Q: What does GGA-PBEsol give for NaTlInNbTe4 in I222, No. 23?
A: The lowest optical-branch frequency at the BZ center (negative for an imaginary mode) is 26.34 cm^-1.

Task: estimate the GGA-PBEsol result for Pb3SnS4 in C2/m, No. 12 ((001) in-plane biaxial strain of -0.75%) (remark: doubtful: differences from other cells or methods may come from unequal k-meshes, smearings or other settings).
Answer: lowest optical-branch frequency at the BZ center (negative for an imaginary mode) 50.26 cm^-1

Q: What does GGA-PBEsol give for MgTe in R3m, No. 160 (remark: doubtful: two programs disagree under PBEsol)?
A: The lowest optical-branch frequency at the BZ center (negative for an imaginary mode) is 33.18 cm^-1.

Q: What does GGA-PBEsol give for In2GaN2As in P3m1, No. 156?
A: The lowest optical-branch frequency at the BZ center (negative for an imaginary mode) is 40.03 cm^-1.

Q: What does HSE give for MnAu2 in Immm (on the lattice of MnPt2)?
A: The lowest optical-branch frequency at the BZ center (negative for an imaginary mode) is 94.83 cm^-1.

Task: estimate the GGA-PBEsol result for RbHS in P21/m, No. 11 ((010) in-plane biaxial strain of +1.5%).
Answer: lowest optical-branch frequency at the BZ center (negative for an imaginary mode) 30.58 cm^-1, average ε∞ 2.887 and directionally averaged long-wavelength refractive index 1.699

Task: estimate the r²SCAN+D3(BJ) result for Sr2SeI2 in P-3m1 (on the lattice of Sr2TeI2).
Answer: lowest optical-branch frequency at the BZ center (negative for an imaginary mode) 41.99 cm^-1

Q: What does r²SCAN give for MgHg2Zn3Se6 in P3m1?
A: The lowest optical-branch frequency at the BZ center (negative for an imaginary mode) is 18.17 cm^-1.

Task: estimate the GGA-PBEsol result for TaCoGe in P4/nmm.
Answer: lowest optical-branch frequency at the BZ center (negative for an imaginary mode) 93.57 cm^-1

Q: What does SevenNet-l3i5 (machine-learned potential) give for K5InO2S in P4/mmm?
A: The lowest optical-branch frequency at the BZ center (negative for an imaginary mode) is -131.0 cm^-1.

Task: estimate the r²SCAN result for AuBSe2 in I-42d.
Answer: lowest optical-branch frequency at the BZ center (negative for an imaginary mode) -28.12 cm^-1

Q: What does MACE-MPA-0 (machine-learned potential) give for MgBiO3 in R-3, No. 148 ((10-10) in-plane biaxial strain of +1%)?
A: The lowest optical-branch frequency at the BZ center (negative for an imaginary mode) is 88.89 cm^-1.

Q: What does r²SCAN give for CdPbF6 in R-3, No. 148?
A: The lowest optical-branch frequency at the BZ center (negative for an imaginary mode) is 91.69 cm^-1.

Task: estimate the r²SCAN result for BeCdHgS3 in P3m1, No. 156.
Answer: lowest optical-branch frequency at the BZ center (negative for an imaginary mode) 25.33 cm^-1

Task: estimate the GGA-PBEsol result for Lu2Rh2Sb in Immm, No. 71.
Answer: lowest optical-branch frequency at the BZ center (negative for an imaginary mode) 76.60 cm^-1, electron-phonon coupling strength λ 0.430 and electronic mean free path at T = 300 K 5.836 nm

Q: What does r²SCAN give for beta-LiAlO2?
A: The lowest optical-branch frequency at the BZ center (negative for an imaginary mode) is 198.9 cm^-1.